HSE06 ΔSCF on r²SCAN+rVV10 geometries predicts that a surface Ga atom (bonded to H and 3 O; 1.8 Å below the adsorbate-free surface's top heavy atom) beside reacted SiH4 (split into SiH3 (on O) and H (on Ga)) on bare a-InGaZnO4 (coverage 0.86 per nm²) (remark: its lab check passed, but had no case like this; one small patch, and a learned potential made the glass; other products may be lower) has a Ga 2p3/2 core-level shift with respect to the substrate line of -0.06 eV.